Relaxed structures from a DFT study of Mn in place of Ti paired with a vacancy of O at the head-to-tail 90° domain wall on (101) in tetragonal PbTiO3

They can include metastable forms and reference structures, such as a clean host or a free molecule. Learned potentials proposed many of the starting structures, and made any amorphous part.

The defect with the wall at one place (MnO155Pb52Ti51, net moment 5 μB), relaxed in r2SCAN+rVV10:
259
Lattice="5.7218 7.7498 0 -5.7218 7.7498 0 3.587 -0.0001 37.0891" pbc="T T T"
O -4.221 5.813 0.423
O 1.501 5.813 0.42
O -4.22 9.689 0.421
O 1.502 9.687 0.421
O -1.347 1.936 0.477
O -1.349 5.813 0.481
O -1.347 9.69 0.477
O -1.349 13.563 0.476
O 0.111 3.875 1.845
O 0.111 7.75 1.845
O 5.834 7.751 1.845
O 0.112 11.625 1.845
Ti -0.086 1.939 2.088
Ti -0.087 5.813 2.088
Ti -0.086 9.687 2.088
Ti -0.086 13.563 2.087
Pb 2.668 3.876 2.209
Pb -3.054 7.751 2.209
Pb 2.668 7.75 2.209
Pb 2.668 11.625 2.209
O 1.463 1.938 3.273
O -1.397 5.813 3.293
O 1.464 5.813 3.273
O 4.325 5.813 3.291
O -1.398 9.688 3.292
O 1.463 9.688 3.273
O 4.324 9.688 3.292
O 1.464 13.563 3.273
O 2.793 3.876 4.689
O -2.929 7.751 4.69
O 2.793 7.75 4.689
O 2.793 11.625 4.69
Ti -3.179 5.813 4.944
Ti 2.542 5.813 4.944
Ti -3.179 9.688 4.944
Ti 2.542 9.688 4.944
Pb -0.44 3.876 5.047
Pb -0.44 7.751 5.047
Pb 5.282 7.75 5.047
Pb -0.44 11.626 5.047
O 1.241 1.938 6.134
O -1.612 5.813 6.126
O 1.24 5.813 6.134
O 4.11 5.813 6.126
O -1.612 9.688 6.125
O 1.241 9.688 6.134
O 4.11 9.688 6.125
O 1.24 13.563 6.134
O -0.291 3.876 7.547
O -0.291 7.751 7.547
O 5.431 7.751 7.547
O -0.291 11.626 7.547
Ti -0.548 1.938 7.795
Ti -0.548 5.813 7.795
Ti -0.548 9.688 7.795
Ti -0.548 13.563 7.795
Pb 2.19 3.875 7.905
Pb -3.532 7.751 7.905
Pb 2.19 7.751 7.905
Pb 2.19 11.625 7.905
O 1.027 1.939 8.976
O -1.85 5.813 8.986
O 1.028 5.813 8.975
O 3.872 5.813 8.988
O -1.85 9.688 8.986
O 1.027 9.688 8.976
O 3.872 9.688 8.986
O 1.028 13.563 8.975
O 2.344 3.876 10.398
O -3.378 7.751 10.398
O 2.344 7.751 10.398
O 2.344 11.625 10.398
Ti 2.102 1.939 10.648
Ti 2.103 5.813 10.646
Ti 2.102 9.688 10.648
Ti 2.102 13.563 10.646
Pb -0.886 3.877 10.749
Pb -0.886 7.75 10.749
Pb 4.836 7.751 10.752
Pb -0.886 11.626 10.752
O 0.792 1.939 11.843
O -2.054 5.813 11.822
O 0.793 5.813 11.841
O 3.667 5.813 11.826
O -2.051 9.687 11.821
O 0.792 9.688 11.842
O 3.67 9.689 11.821
O 0.792 13.563 11.841
O -0.721 3.877 13.228
O -0.721 7.749 13.228
O 5.002 7.752 13.231
O -0.72 11.624 13.231
Ti -0.896 5.813 13.497
Ti 4.828 5.813 13.498
Ti -0.89 9.685 13.493
Ti 4.831 9.691 13.493
Pb 1.855 3.888 13.574
Pb -3.866 7.748 13.568
Pb 1.855 7.739 13.574
Pb 1.856 11.628 13.568
O 0.618 1.943 14.643
O 0.619 5.813 14.642
O 0.618 9.684 14.643
O 0.618 13.563 14.638
O -2.258 5.813 14.695
O 3.471 5.813 14.704
O -2.256 9.688 14.692
O 3.466 9.688 14.692
O 2.026 3.881 16.066
O 2.026 7.745 16.066
O -3.715 7.751 16.06
O 2.007 11.625 16.06
Ti 2.205 1.943 16.296
Ti 2.218 5.813 16.338
Ti 2.204 9.683 16.296
Ti 2.194 13.563 16.312
Pb -0.533 3.889 16.434
Pb -0.532 7.737 16.434
Pb 5.18 7.765 16.413
Pb -0.542 11.611 16.413
O 0.666 1.935 17.493
O -2.207 5.813 17.515
O 0.671 5.813 17.49
O 3.56 5.813 17.533
O -2.205 9.667 17.507
O 0.666 9.691 17.493
O 3.516 9.709 17.507
O 0.649 13.563 17.482
O -0.667 3.868 18.898
O 5.054 7.74 18.89
O -0.667 7.758 18.898
O -0.668 11.636 18.89
Ti 5.181 5.813 19.108
Ti -0.458 5.813 19.204
Pb -3.122 7.834 19.185
Ti -0.428 9.707 19.175
Ti 5.294 9.669 19.175
Pb 2.599 11.542 19.185
Pb 2.492 3.862 19.306
Pb 2.493 7.764 19.306
O 0.896 5.813 20.326
O 3.736 5.813 20.312
O -1.997 9.691 20.327
O 3.725 9.685 20.327
O 0.885 1.921 20.354
O -1.984 5.813 20.376
O 0.885 9.706 20.354
O 0.877 13.563 20.361
O 2.387 3.864 21.732
O 2.387 7.763 21.732
Ti 2.181 13.563 21.656
O -3.25 7.708 21.786
O 2.472 11.668 21.786
Ti 2.597 1.889 22.03
Ti 2.582 5.813 22.043
Ti 2.597 9.738 22.03
Pb -0.078 3.845 22.216
Pb -0.078 7.781 22.216
Pb 5.413 7.829 22.252
Pb -0.309 11.547 22.252
O 1.078 5.813 23.146
O 1.052 1.92 23.177
O 3.938 5.813 23.203
O 3.926 9.64 23.186
O -1.795 9.736 23.186
O 1.052 9.706 23.177
O 1.137 13.563 23.199
O -0.279 3.797 24.598
O 5.482 7.741 24.617
O -0.279 7.829 24.598
O -0.24 11.635 24.617
Ti 5.731 5.813 24.924
Mn 0.083 5.813 25.008
Ti -0.02 9.675 24.951
Ti 5.702 9.701 24.951
Pb 2.905 3.938 25.131
Pb 2.905 7.688 25.131
Pb -2.737 7.77 25.112
Pb 2.985 11.606 25.112
O 1.33 1.958 26.097
O -1.652 5.813 26.117
O 4.241 5.813 26.123
O -1.56 9.692 26.116
O 1.33 9.668 26.097
O 4.162 9.684 26.116
O 1.307 13.563 26.107
O 1.571 5.813 26.314
O -2.888 7.759 27.526
O 2.834 11.617 27.526
O 2.913 3.849 27.583
O 2.913 7.777 27.583
Ti 3.109 1.929 27.829
Ti 3.067 5.813 27.779
Ti 3.11 9.697 27.829
Ti 3.12 13.563 27.768
Pb 0.385 3.917 27.917
Pb 0.385 7.708 27.917
Pb 6.051 7.724 27.927
Pb 0.329 11.652 27.927
O 1.544 1.945 28.982
O -1.288 5.813 28.964
O 1.578 5.813 29.044
O 4.429 5.813 28.983
O -1.299 9.652 29.003
O 1.545 9.681 28.982
O 4.423 9.724 29.003
O 1.523 13.563 28.965
O 0.236 3.884 30.412
O 0.236 7.742 30.412
O 5.945 7.757 30.397
O 0.223 11.619 30.397
Ti 6.201 5.813 30.637
Ti 0.494 5.813 30.688
Ti 0.486 9.68 30.655
Ti 6.207 9.695 30.655
Pb 3.473 3.891 30.759
Pb -2.254 7.745 30.771
Pb 3.473 7.735 30.759
Pb 3.468 11.631 30.771
O 1.788 1.933 31.846
O -1.088 5.813 31.841
O 4.631 5.813 31.831
O -1.084 9.682 31.837
O 1.788 9.693 31.846
O 4.638 9.694 31.837
O 1.782 13.563 31.833
O 1.793 5.813 31.882
O 3.334 3.873 33.265
O -2.393 7.748 33.262
O 3.334 7.752 33.265
O 3.329 11.627 33.262
Ti 3.581 1.939 33.51
Ti 3.575 5.813 33.514
Ti 3.581 9.687 33.51
Ti 3.578 13.563 33.521
Pb 0.849 3.87 33.623
Pb 6.568 7.748 33.612
Pb 0.849 7.756 33.623
Pb 0.846 11.627 33.612
O 2.014 1.936 34.688
O -0.83 5.813 34.71
O 2.019 5.813 34.698
O 4.891 5.813 34.703
O -0.831 9.686 34.705
O 2.014 9.689 34.688
O 4.891 9.689 34.705
O 2.012 13.563 34.687
O 0.696 3.875 36.102
O 6.416 7.75 36.098
O 0.696 7.751 36.102
O 0.695 11.626 36.098
Pb 3.857 3.876 36.439
Ti 0.877 5.813 36.369
Ti 6.597 5.813 36.366
Pb 3.857 7.75 36.439
Pb -1.865 7.753 36.442
Ti 0.878 9.69 36.366
Ti 6.6 9.686 36.366
Pb 3.857 11.623 36.442

The defect with the wall at one place (MnO155Pb52Ti51, net moment 3 μB), relaxed in r2SCAN+rVV10:
259
Lattice="5.7218 7.7498 0 -5.7218 7.7498 0 2.1353 -0.0001 37.0891" pbc="T T T"
O 1.077 1.935 0.389
O -1.773 5.813 0.444
O 1.081 5.812 0.392
O 3.946 5.813 0.447
O -1.776 9.683 0.449
O 1.077 9.69 0.389
O 3.946 9.692 0.449
O 1.077 13.562 0.38
O -0.322 3.876 1.818
O -0.321 7.75 1.818
O 5.394 7.751 1.812
O -0.327 11.624 1.812
Ti -0.513 1.932 2.064
Ti -0.519 5.812 2.069
Ti -0.513 9.694 2.064
Ti -0.533 13.562 2.056
Pb 2.241 3.885 2.215
Pb 2.241 7.739 2.215
Pb -3.477 7.761 2.182
Pb 2.245 11.615 2.182
O 1.023 9.682 3.25
O 1.017 13.562 3.23
O 1.023 1.943 3.25
O -1.842 5.813 3.255
O 1.017 5.812 3.266
O 3.886 5.812 3.265
O -1.83 9.675 3.268
O 3.891 9.699 3.268
O 2.324 3.875 4.687
O -3.389 7.747 4.652
O 2.324 7.75 4.686
O 2.333 11.628 4.652
Ti -3.684 5.813 4.891
Ti -3.638 9.682 4.942
Ti 2.084 9.693 4.941
Pb -0.893 3.819 4.993
Ti 2.055 5.813 4.974
Pb -0.893 7.808 4.993
Pb 4.817 7.729 5.074
Pb -0.905 11.647 5.074
O 0.768 1.935 6.111
O -2.11 5.813 6.084
O 0.731 5.813 6.14
O 3.617 5.813 6.142
O -2.069 9.656 6.111
O 0.768 9.69 6.111
O 3.653 9.718 6.111
O 0.741 13.563 6.079
O 4.929 7.74 7.543
O -0.793 11.636 7.543
O -0.726 3.902 7.578
Ti -1.091 5.814 7.634
O -0.725 7.724 7.579
Ti 4.685 5.813 7.846
Ti -1.004 9.686 7.812
Ti 4.719 9.691 7.811
Pb 1.749 3.843 7.932
Pb 1.751 7.788 7.931
Pb -3.992 7.758 7.955
Pb 1.73 11.62 7.954
O 0.567 1.928 8.949
O 0.568 9.699 8.948
O -2.241 5.813 8.98
O 3.354 5.814 9.046
O -2.332 9.701 8.962
O 3.389 9.674 8.961
O 0.54 13.563 8.973
O 1.853 3.893 10.358
O 1.851 7.733 10.356
O -3.837 7.752 10.377
O 1.885 11.624 10.377
Mn 1.78 5.814 10.493
Ti 1.701 1.937 10.666
Ti 1.701 9.691 10.666
Ti 1.697 13.563 10.666
Pb -1.16 3.959 10.772
Pb -1.161 7.67 10.772
Pb 4.433 7.74 10.827
Pb -1.289 11.637 10.826
O 0.336 5.813 11.601
O 0.37 1.944 11.83
O -2.471 5.813 11.816
O 3.22 9.649 11.842
O -2.502 9.726 11.842
O 0.37 9.684 11.83
O 3.362 5.814 11.882
O 0.415 13.563 11.867
O -1.153 3.888 13.217
O -1.153 7.739 13.218
O 4.595 7.768 13.287
O -1.128 11.609 13.287
Ti -1.426 5.814 13.517
Ti 4.306 5.814 13.519
Ti -1.407 9.681 13.51
Ti 4.315 9.697 13.509
Pb 1.341 3.907 13.581
Pb 1.341 7.721 13.582
Pb -4.391 7.757 13.638
Pb 1.33 11.62 13.638
O 0.165 5.813 14.637
O 0.167 1.97 14.674
O -2.71 5.814 14.706
O 2.999 5.814 14.718
O -2.701 9.68 14.702
O 0.167 9.658 14.674
O 3.021 9.697 14.702
O 0.184 13.563 14.696
O 1.465 3.883 16.096
O 1.465 7.745 16.096
O -4.273 7.758 16.118
O 1.449 11.618 16.118
Ti 1.193 1.949 16.361
Ti 1.21 5.814 16.356
Ti 1.193 9.679 16.361
Ti 1.187 13.563 16.374
Pb -1.788 3.87 16.496
Pb -1.788 7.756 16.496
Pb 3.933 7.75 16.478
Pb -1.789 11.626 16.478
O -0.115 1.952 17.545
O -0.11 5.814 17.527
O -2.962 9.696 17.548
O -0.115 9.675 17.545
O 2.76 9.681 17.547
O -2.963 5.813 17.551
O 2.756 5.814 17.551
O -0.12 13.563 17.56
O -1.669 3.876 18.974
O -1.669 7.751 18.974
O 4.058 7.751 18.978
O -1.664 11.625 18.978
Ti -1.922 5.813 19.234
Ti 3.808 5.813 19.232
Ti -1.919 9.691 19.233
Ti 3.803 9.686 19.233
Pb 0.817 3.878 19.335
Pb 0.817 7.749 19.335
Pb 6.538 7.753 19.336
Pb 0.816 11.624 19.336
O 2.49 1.94 20.42
O -0.352 5.813 20.396
O 2.494 5.814 20.42
O 5.37 5.813 20.403
O -0.353 9.686 20.4
O 2.49 9.687 20.42
O 5.369 9.691 20.4
O 2.489 13.563 20.423
O 0.959 3.877 21.814
O 0.959 7.75 21.814
O 6.68 7.752 21.815
O 0.959 11.625 21.815
Ti 0.78 1.939 22.087
Ti 0.78 5.813 22.087
Ti 0.78 9.688 22.087
Ti 0.781 13.563 22.087
Pb 3.525 3.877 22.167
Pb 3.525 7.749 22.167
Pb -2.196 7.752 22.168
Pb 3.525 11.624 22.168
O 2.287 1.939 23.229
O 2.287 5.813 23.229
O 2.287 9.687 23.229
O 2.288 13.563 23.23
O -0.586 5.813 23.281
O 5.137 5.813 23.284
O -0.585 9.687 23.283
O 5.137 9.689 23.283
O 3.683 3.876 24.654
O -2.04 7.751 24.653
O 3.683 7.75 24.654
O 3.682 11.625 24.653
Ti -1.841 5.813 24.903
Ti 3.882 5.813 24.904
Ti -1.841 9.688 24.903
Ti 3.881 9.688 24.903
Pb 1.127 3.876 25.029
Pb 1.127 7.75 25.029
Pb 6.849 7.751 25.029
Pb 1.127 11.625 25.029
O 2.333 1.938 26.087
O -0.528 5.813 26.102
O 2.334 5.813 26.087
O 5.194 5.813 26.103
O -0.528 9.688 26.103
O 2.333 9.688 26.086
O 5.194 9.688 26.103
O 2.333 13.563 26.086
O 1.008 3.875 27.504
O 1.008 7.75 27.504
O 6.73 7.75 27.504
O 1.008 11.625 27.504
Ti 1.259 1.938 27.765
Ti 1.259 5.813 27.765
Ti 1.259 9.688 27.765
Ti 1.259 13.563 27.765
Pb 4.241 3.875 27.873
Pb -1.481 7.75 27.873
Pb 4.241 7.75 27.873
Pb 4.241 11.625 27.873
O -0.306 5.813 28.943
O 5.416 5.813 28.944
O -0.306 9.688 28.944
O 5.416 9.688 28.944
O 2.563 1.938 28.951
O 2.562 5.813 28.952
O 2.563 9.687 28.951
O 2.563 13.563 28.951
O 4.1 3.875 30.367
O -1.622 7.75 30.366
O 4.1 7.75 30.367
O 4.1 11.625 30.366
Ti -1.366 5.813 30.621
Ti 4.357 5.813 30.622
Ti -1.365 9.688 30.622
Ti 4.356 9.688 30.622
Pb 1.618 3.876 30.737
Pb 1.618 7.749 30.737
Pb 7.34 7.751 30.736
Pb 1.618 11.624 30.736
O 2.784 1.938 31.8
O -0.062 5.813 31.808
O 2.785 5.813 31.801
O 5.661 5.813 31.809
O -0.062 9.687 31.809
O 2.784 9.687 31.8
O 5.66 9.688 31.809
O 2.783 13.563 31.798
O 1.472 3.875 33.225
O 1.472 7.75 33.225
O 7.193 7.75 33.224
O 1.472 11.624 33.224
Ti 1.716 1.938 33.48
Ti 1.718 5.812 33.482
Ti 1.716 9.687 33.48
Ti 1.715 13.562 33.478
Pb 4.706 3.874 33.588
Pb -1.016 7.75 33.588
Pb 4.706 7.75 33.588
Pb 4.706 11.625 33.588
O 3.026 1.937 34.671
O 0.15 5.813 34.652
O 3.027 5.812 34.674
O 5.871 5.812 34.653
O 0.15 9.688 34.654
O 3.026 9.688 34.671
O 5.872 9.687 34.654
O 3.026 13.562 34.667
O 4.544 3.875 36.064
O -1.177 7.751 36.062
O 4.544 7.75 36.064
O 4.545 11.624 36.062
Ti -0.994 5.812 36.334
Ti 4.723 5.812 36.335
Ti -0.994 9.689 36.337
Ti 4.728 9.685 36.337
Pb 1.988 3.874 36.422
Pb 7.714 7.749 36.411
Pb 1.989 7.75 36.422
Pb 1.992 11.626 36.41

The defect with the wall at one place (MnO155Pb52Ti51, net moment 5 μB), relaxed in r2SCAN+rVV10 with forces of up to 0.11 eV/Å left:
259
Lattice="5.7218 7.7498 0 -5.7218 7.7498 0 3.587 -0.0001 37.0891" pbc="T T T"
O -4.238 5.812 0.402
O 1.484 5.812 0.404
O -4.238 9.688 0.403
O 1.484 9.687 0.403
O -1.369 1.938 0.461
O -1.37 5.812 0.461
O -1.369 9.687 0.461
O -1.369 13.562 0.461
O 0.086 3.875 1.828
O 0.086 7.75 1.828
O 5.809 7.75 1.828
O 0.087 11.625 1.828
Ti -0.112 1.938 2.066
Ti -0.113 5.813 2.067
Ti -0.112 9.688 2.066
Ti -0.111 13.563 2.066
Pb 2.645 3.876 2.186
Pb -3.076 7.751 2.186
Pb 2.645 7.75 2.186
Pb 2.646 11.625 2.186
O 1.435 1.938 3.255
O -1.425 5.813 3.274
O 1.435 5.813 3.256
O 4.299 5.813 3.273
O -1.424 9.689 3.273
O 1.435 9.687 3.255
O 4.298 9.686 3.273
O 1.437 13.563 3.253
O 2.755 3.876 4.673
O 2.755 7.75 4.673
O -2.966 7.751 4.674
O 2.755 11.625 4.674
Ti -3.222 5.813 4.923
Ti 2.496 5.813 4.925
Ti -3.225 9.689 4.925
Ti 2.497 9.686 4.925
Pb -0.484 3.877 5.029
Pb -0.484 7.75 5.029
Pb 5.237 7.752 5.021
Pb -0.485 11.625 5.021
O 1.195 1.937 6.115
O -1.658 5.813 6.111
O 1.195 5.813 6.117
O 4.062 5.813 6.11
O -1.658 9.688 6.11
O 1.195 9.689 6.115
O 4.064 9.688 6.11
O 1.196 13.563 6.112
O -0.349 3.874 7.537
O -0.349 7.752 7.537
O 5.376 7.75 7.532
O -0.346 11.626 7.532
Ti -0.611 1.935 7.779
Ti -0.609 5.813 7.785
Ti -0.611 9.692 7.779
Ti -0.614 13.563 7.774
Pb 2.128 3.885 7.896
Pb 2.128 7.742 7.896
Pb -3.591 7.755 7.87
Pb 2.131 11.621 7.87
O 0.971 13.563 8.949
O 0.965 1.939 8.96
O -1.912 5.813 8.975
O 0.965 5.813 8.966
O 3.815 5.813 8.975
O -1.916 9.686 8.972
O 0.965 9.688 8.96
O 3.806 9.69 8.972
O 2.272 3.876 10.394
O -3.439 7.749 10.374
O 2.272 7.751 10.394
O 2.283 11.628 10.374
Ti 2.052 1.928 10.619
Ti 2.052 9.699 10.619
Ti 2.028 13.563 10.6
Pb -0.926 3.845 10.715
Ti 2.036 5.814 10.656
Pb -0.926 7.782 10.715
Pb 4.786 7.729 10.757
Pb -0.935 11.649 10.757
O 0.734 1.955 11.826
O -2.118 5.814 11.815
O 0.714 5.814 11.837
O 3.589 5.814 11.831
O -2.124 9.688 11.806
O 0.734 9.672 11.826
O 3.598 9.689 11.806
O 0.715 13.563 11.786
O -0.762 3.887 13.2
O -0.762 7.74 13.2
O 4.92 7.756 13.215
O -0.802 11.621 13.215
Ti -0.98 5.814 13.379
Pb 1.9 3.727 13.488
Ti 4.789 5.814 13.53
Pb 1.9 7.901 13.488
Ti -0.902 9.687 13.485
Ti 4.82 9.69 13.485
Pb -3.851 7.726 13.594
Pb 1.871 11.652 13.594
O 0.583 1.964 14.62
O -2.29 5.814 14.622
O 0.583 9.664 14.62
O 0.598 13.564 14.582
O 0.609 5.814 14.658
O -2.306 9.682 14.651
O 3.416 9.696 14.651
O 3.473 5.814 14.78
Ti 1.838 5.814 15.969
O -3.733 7.76 16.017
O 1.989 11.618 16.017
O 2.078 3.901 16.079
O 2.077 7.727 16.079
Ti 2.207 1.976 16.329
Ti 2.207 9.652 16.329
Ti 2.192 13.564 16.33
Pb -0.666 3.808 16.534
Pb -0.666 7.819 16.534
Pb 5.256 7.78 16.507
Pb -0.466 11.597 16.507
O 0.682 13.563 17.429
O 0.662 1.954 17.476
O -2.182 5.814 17.497
O 0.753 5.814 17.5
O -2.192 9.624 17.491
O 0.662 9.673 17.476
O 3.529 9.753 17.491
O -0.635 3.887 18.913
O -0.635 7.74 18.913
O 5.041 7.83 18.889
O -0.681 11.548 18.89
Ti -0.373 5.814 19.216
Ti -0.41 9.701 19.24
Ti 5.312 9.676 19.24
Mn 5.421 5.814 19.299
Pb 2.602 3.854 19.401
Pb -3.186 7.691 19.414
Pb 2.602 7.773 19.401
Pb 2.535 11.686 19.414
O 0.931 1.916 20.392
O -1.878 5.814 20.414
O 0.913 5.814 20.408
O 3.676 5.813 20.409
O -1.958 9.682 20.407
O 0.931 9.711 20.392
O 3.764 9.695 20.407
O 1.168 13.563 20.618
O 2.433 3.867 21.816
O 2.433 7.759 21.817
O -3.21 7.777 21.877
O 2.512 11.599 21.878
Ti 2.704 1.947 22.118
Ti 2.716 5.813 22.055
Ti 2.704 9.68 22.118
Ti 2.664 13.563 22.065
Pb -0.074 3.902 22.214
Pb -0.074 7.725 22.214
Pb 5.707 7.705 22.197
Pb -0.015 11.672 22.197
O 1.138 1.932 23.274
O -1.697 5.813 23.275
O 1.117 5.813 23.258
O 4.028 5.813 23.253
O -1.706 9.723 23.294
O 1.138 9.695 23.274
O 4.016 9.653 23.294
O 1.173 13.563 23.338
O -0.2 3.869 24.685
O 5.535 7.742 24.701
O -0.2 7.757 24.685
O -0.187 11.634 24.701
Ti 0.053 5.813 24.918
Ti 0.06 9.697 24.936
Ti 5.782 9.679 24.936
Ti 5.79 5.813 24.968
Pb -2.676 7.734 25.04
Pb 3.046 11.641 25.04
Pb 3.04 3.882 25.053
Pb 3.04 7.744 25.053
O 1.355 1.942 26.135
O -1.521 5.813 26.118
O 1.349 5.813 26.123
O 4.203 5.813 26.126
O -1.513 9.694 26.123
O 1.355 9.684 26.135
O 4.208 9.682 26.123
O 1.359 13.563 26.172
O 2.882 3.878 27.544
O 2.882 7.748 27.544
O -2.834 7.752 27.549
O 2.888 11.623 27.549
Ti 3.146 1.937 27.785
Ti 3.142 5.813 27.796
Ti 3.146 9.689 27.785
Ti 3.14 13.563 27.79
Pb 0.403 3.876 27.894
Pb 0.403 7.748 27.894
Pb 6.128 7.755 27.906
Pb 0.406 11.62 27.906
O 1.567 1.94 28.974
O -1.28 5.813 28.984
O 1.566 5.813 28.973
O 4.441 5.813 28.989
O -1.282 9.69 28.985
O 1.567 9.686 28.974
O 4.44 9.685 28.985
O 1.572 13.562 28.984
O 0.247 3.875 30.397
O 0.247 7.749 30.397
O 5.971 7.75 30.401
O 0.249 11.624 30.401
Ti 0.505 5.812 30.641
Ti 6.231 5.812 30.645
Ti 0.508 9.685 30.641
Ti 6.23 9.689 30.641
Pb -2.23 7.75 30.747
Pb 3.492 11.624 30.747
Pb 3.492 3.873 30.75
Pb 3.492 7.751 30.75
O 1.807 1.94 31.836
O -1.072 5.812 31.825
O 1.805 5.812 31.835
O 4.651 5.812 31.828
O -1.07 9.687 31.826
O 1.807 9.685 31.836
O 4.652 9.688 31.826
O 1.807 13.562 31.842
O 3.333 3.875 33.25
O -2.389 7.75 33.25
O 3.333 7.75 33.25
O 3.332 11.624 33.25
Ti 3.581 1.937 33.493
Ti 3.581 5.812 33.493
Ti 3.581 9.688 33.493
Ti 3.579 13.562 33.493
Pb 0.851 3.875 33.596
Pb 0.851 7.749 33.596
Pb 6.572 7.75 33.596
Pb 0.85 11.624 33.596
O 2.009 1.938 34.673
O -0.837 5.812 34.691
O 2.008 5.812 34.673
O 4.886 5.812 34.693
O -0.836 9.687 34.693
O 2.009 9.687 34.673
O 4.886 9.687 34.693
O 2.009 13.562 34.674
O 0.678 3.875 36.082
O 0.678 7.75 36.082
O 6.4 7.75 36.082
O 0.678 11.625 36.082
Ti 0.864 5.812 36.343
Ti 6.586 5.812 36.343
Ti 0.864 9.687 36.343
Ti 6.586 9.687 36.343
Pb 3.851 3.875 36.417
Pb -1.871 7.75 36.416
Pb 3.851 7.75 36.417
Pb 3.851 11.625 36.416
